First-principles data

According to r²SCAN on r²SCAN+rVV10 geometries, a Hf atom (bonded to 4 Cl, and to 2 O of the surface) of intact adsorbed HfCl4 on hydroxylated monoclinic (-111) HfO$_{2}$ with surface densities of 2.3 × 10¹⁴ cm⁻² terminal OH, 2.3 × 10¹⁴ cm⁻² bridging OH and 2.3 × 10¹⁴ cm⁻² H$_{2}$O (coverage 0.76 per nm²) (remark: a bond of the surface opens) has an atoms-in-molecules (AIM) charge on Hf in the ground state of 2.50 e, a Q$_{Bader}$ of Hf (final state, incl. core-hole charge) of 2.53 e and a ΔN$_{Bader}$ of the adsorbate (core-hole state minus ground state, overestimates charge transfer) of 0.34.